Computed values

Compound, Symmetry, System, Theory, Remark, Conduction band minimum below the vacuum level [eV]
PbSnTe2 (010) surface, C2/m, 11.5 Å film, DFT (PBE), -, 4.29
Ba3P4 (010) surface, Fdd2, 9.2 Å film, PBE+D4, -, 1.99
PbSiC2 (11-20) surface, P3m1, 6.8 Å film, HSE06 hybrid DFT, "doubtful: the step to a band edge, which was taken from another method's bands, may not hold here", 4.48
BiSb5Te9, Cm, "two-dimensional structure, 1 layer", rev-vdW-DF2, -, 4.50